Simulation summary

## Nb16Co16GaGe15 [P-42m]
DFT-PBEsol results
magnetization M: 0.0 Bohr magnetons per atom

## Lu2Hf3 [P21/m]
DFT-r2SCAN results
magnetization M: 0.0 Bohr magnetons per atom

## cubic BaSrPt [#216]
r²SCAN+rVV10 results
magnetization M: 0.0 Bohr magnetons per atom

## cubic Ba₂La₂Bi₃ [#198]
r²SCAN+rVV10 results
magnetization M: 0.1 Bohr magnetons per atom